crystal	case	theory	remark	result
gaseous MoO2(Me-amd)	name: (N,N'-dimethylacetamidinato)dioxomolybdenum	G0W0@ωB97X-D3(BJ)//ωB97X-D3(BJ)	not checked against measurements	binding energy of occupied level 19, counted from the highest, with levels of like energy grouped 18.3 eV; binding energy of occupied level 20, counted from the highest, with levels of like energy grouped 22.1 eV; binding energy of occupied level 21, counted from the highest, with levels of like energy grouped 23.9 eV; binding energy of occupied level 22, counted from the highest, with levels of like energy grouped 24.7 eV; binding energy of occupied level 23, counted from the highest, with levels of like energy grouped 26.3 eV; binding energy of occupied level 24, counted from the highest, with levels of like energy grouped 27.0 eV
gaseous Mo(CO)5(PF3)	name: pentacarbonyl(trifluorophosphine)molybdenum	G0W0@ωB97X-D3(BJ)//ωB97X-D3(BJ)	not checked against measurements	binding energy of occupied level 19, counted from the highest, with levels of like energy grouped 39.9 eV
gaseous Ru(CO)4(PF3)	name: tetracarbonyl(trifluorophosphine)ruthenium	G0W0@ωB97X-D3(BJ)//ωB97X-D3(BJ)	not checked against measurements	binding energy of occupied level 19, counted from the highest, with levels of like energy grouped 19.9 eV; binding energy of occupied level 20, counted from the highest, with levels of like energy grouped 22.5 eV; binding energy of occupied level 21, counted from the highest, with levels of like energy grouped 35.2 eV; binding energy of occupied level 22, counted from the highest, with levels of like energy grouped 38.2 eV; binding energy of occupied level 23, counted from the highest, with levels of like energy grouped 39.6 eV